DFT results

ScMnGa4 (space group Pmma) was studied in r2SCAN meta-GGA, where its field gradient Vzz (Sc) equals 0.15 ×10²¹ V/m², its field gradient's asymmetry (Sc) equals 0.03, its quadrupole coupling size (Sc) equals 0.800 MHz, its highest NQR line (Sc) equals 0.171 MHz, its field gradient Vzz (Mn) equals 2.08 ×10²¹ V/m² and its field gradient's asymmetry (Mn) equals 0.75.
Mobile electrons in Sb2Te2Se (space group R3m) was studied in r2SCAN + spin-orbit coupling (remark: The undoped crystal's own electrons and holes change the coefficient by 10 μV/K or more up to 10¹⁸ per cm³ at 300 K, up to 10¹⁹ at 600 K and up to 10²⁰ at 900 K, and the second set's often at heavier doping and lower temperature too. Those values, of which some even have their sign reversed, hang on the gap, and on giving electrons and holes the same relaxation time. r2SCAN usually makes a gap too narrow. HSE06 gives these bands a gap of 0.28 eV), where its highest power factor over relaxation time (with a coefficient of at least 100 microvolt per K, 600 K) equals 45 ×10¹⁰ W/(m K² s).
Within HSE06 hybrid DFT, KCu4F8 (space group C2/m) is found to have a computed band gap of 0.20 eV.
Zr3GeO8 (space group I-42m) was studied in r2SCAN meta-GGA, where its hole polaron mass equals 6.3 m_e.
Within HSE06 hybrid DFT, an As atom occupying a Se lattice site (As_Se) in ferroselite (FeSe2) is found to have a transition level above valence band (0/-1) of 0.74 eV and a transition level below conduction band (0/-1) of 0.85 eV.
CaVRh2 (space group P4/mmm) was studied in r2SCAN + spin-orbit coupling, where its orbital moments (spins along c, Ca) equals 0.000 μB, its orbital moments (spins along c, V) equals -0.020 μB, its orbital moments (spins along a, Ca) equals -0.002 μB and its orbital moments (spins along a, V) equals 0.015 μB.
Within r2SCAN meta-GGA, CaIr4In2Ge4 (space group I-42m) is found to have a quadrupole coupling size (Ir) of 312 MHz and a highest NQR line (Ir) of 160 MHz.
Within r2SCAN meta-GGA, LaNiIr (space group P-6m2) is found to have a field gradient Vzz (Ir) of 11.9 ×10²¹ V/m², a field gradient's asymmetry (Ir) of 0.00, a quadrupole coupling size (Ir) of 235 MHz and a highest NQR line (Ir) of 117 MHz.
Within r2SCAN meta-GGA, IrCuCdH6 (space group C2) is found to have a field gradient Vzz (Ir) of 16.7 ×10²¹ V/m², a field gradient's asymmetry (Ir) of 0.14, a quadrupole coupling size (Ir) of 330 MHz and a highest NQR line (Ir) of 166 MHz.
VFe2Zn (space group P4/mmm) was studied in r2SCAN + spin-orbit coupling, where its magnetic anisotropy constant equals -1.27 MJ/m³ and its magnetic anisotropy energy equals -0.13 meV per magnetic atom.
Ba2LaZnSe5 (space group Cmc2_1) was studied in r2SCAN+rVV10 shifted to the HSE06 gap, where its direct absorption at 589 nm equals 18 per μm.
Within r2SCAN+rVV10 with HSE06 band edges, R-3m Bi2Te2Se(0001) on Pm-3m LaAlO3(110) (remark: this method missed its lab check) is found to have a conduction offset (film less substrate) of -2.64 eV.
TaMnCoIr (space group Pmmm) was studied in r2SCAN meta-GGA, where its field gradient's asymmetry (Ta) equals 0.17.
A Nb atom occupying a Hf lattice site (Nb_Hf) in BaHf2O5 (space group C2/m) (4i site at (0.46, 0, 0.29), under the growth conditions most favorable for the defect) was studied in r2SCAN with HSE06 band edges, where its formation energy with Fermi level at valence band top (charge +1) equals -3.43 eV, its formation energy with Fermi level at valence band top (charge 0) equals 0.51 eV, its formation energy with Fermi level at valence band top (charge -1) equals 4.99 eV and its formation energy with Fermi level at valence band top (charge -3) equals 15.42 eV.
Within r2SCAN+rVV10 with HSE06 band edges, PbClF(001) (P4/nmm) on PbTiO3(100) (P4mm) (remark: this method missed its lab check) is found to have a conduction offset (film less substrate) of -1.18 eV.
CeTa2VO8 (space group C2/m) was studied in HSE06 hybrid DFT, where its computed band gap equals 1.41 eV.